Task: estimate the r²SCAN result for calcite-type CrBO3.
Answer: density 4.26 g/cm³, energy above competing phases -35 meV/atom and cohesive energy 6.16 eV/atom

Task: estimate the r2SCAN, from the elastic constants result for rhombohedral RhGaF6 (space group R-3).
Answer: longitudinal sound speed of a polycrystal 4.66 km/s, shear sound speed of a polycrystal 2.90 km/s and Debye temperature from the elastic constants 396 K

Task: estimate the r²SCAN result for the (11-21) surface of Ti2Si (space group P-62m).
Answer: surface energy 2.16 J/m2

Q: What does RPBE give for the monoclinic AgGe3Te4(1 0 -1) surface (space group Pm) (remark: relaxed again to a c axis 8% longer than its try's)?
A: The adsorption energy of CO by RPBE is -0.01 eV.

Q: What does r²SCAN give for Pt2Bi3 (space group P63/mmc)?
A: The volume is 25.0 Å³/atom.

Task: estimate the a hydrogen-like model (on r2SCAN's band mass) result for the point defect Li_Zn in tetragonal ZnBeSi2As4 (space group I-4) (remark: a hydrogen-like estimate).
Answer: defect's acceptor level, above the valence-band top 0.05 eV and defect's deepest level, from the nearer band edge 0.05 eV

Q: What does r2SCAN+rVV10 give for tetragonal ZnK2F4 (space group I4/mmm)?
A: The electrons' distance to the next band at their edge is 3.11 eV, the holes' least distance to the next band, among the states near their edge is 0.24 eV, the hole mass in the lightest direction is 0.86 mₑ, the distance from the holes' edge to the other spin's is 0.00 eV and the holes' distance to the next band at their edge is 0.32 eV.

Task: estimate the PET-MAD, on structures that it relaxed and DFT didn't result for the monoclinic Pd2CoLa6(0 1 1) surface (space group P21/c) (remark: on (011), next to La and Pd).
Answer: energy of H2's fragments side by side by a learned potential, which relaxed the structures -1.33 eV

Task: estimate the r²SCAN result for the orthorhombic WGe2(1 1 3) surface (space group Pnma).
Answer: surface energy 1.87 J/m2

Q: What does r²SCAN give for the tetragonal Nb5Si3(1 1 2) surface (space group I4/mcm)?
A: The work function is 3.70 eV.

Task: estimate the r²SCAN result for cubic SnTi3N (space group Pm-3m).
Answer: volume 14.9 Å³/atom

Task: estimate the r2SCAN+rVV10 result for rhombohedral Au17Ba2 (space group R-3m) (no spin).
Answer: volume 20.0 Å³/atom

Q: What does the study of a defect (r2SCAN+rVV10, against HSE06's band edges) give for the point defect H_i in orthorhombic AuErSrSe3 (space group Cmcm)?
A: The formation energy of interstitial H⁺ at the valence-band top is 1.00 eV and the defect's formation energy in mid-gap, under the growth that favours it is 2.00 eV.

Q: What does r²SCAN give for the tetragonal Zn11Ba(2 1 0) surface (space group I41/amd)?
A: The work function is 3.58 eV.

Q: What does r²SCAN give for monoclinic Zr6P2N (space group C2/m)?
A: The density is 6.43 g/cm³, the energy above competing phases is 27 meV/atom, the cohesive energy is 6.33 eV/atom and the states at Fermi level is 0.54 per eV per atom.

Task: estimate the HSE result for the point defect V_O× in monoclinic LaAgC2O6 (space group C2/c) (O-rich).
Answer: formation energy 3.83 eV